First-principles data

* the gas-phase reaction GaMe2(SiCl3) → GaMe2 + SiCl3: PBE0-D3(BJ) Ga-Si distance to the leaving ligand in the reactant 2.420 Å, total Wiberg-Mayer bond order to the leaving ligand 0.84, relaxed force constant of the bond that breaks 127 N/m, Bader charge on the leaving ligand in the reactant -0.35 e, electronic dissociation energy to unrelaxed fragments 307 kJ/mol